Simulation summary

r2SCAN on HSE06 geometries gives Al-site Tc (Tc_Al) in corundum (Al₂O₃) (charge -1, spin 1/2, about C3 symmetry, nucleus: Al with 6 O at 1.87 to 1.98 Å, 2.65 Å from the atom with the most spin) (remark: the isotropic part lacks core polarization) a ²⁷Al Fermi contact coupling A_iso of -6.60 MHz and a b(²⁷Al) = (A∥ − A_iso)/2 of 1.02 MHz.
HSE06 on r2SCAN geometries predicts that an O atom (bonded to 3 In at 2.04 to 2.10 Å) in amorphous In-Ga oxide (In:Ga = 1:1) (defect-free, quenched sample 7) (remark: such values missed their lab check; a learned potential made the glass) has an oxygen-17 quadrupolar coupling C_Q of 5.36 MHz.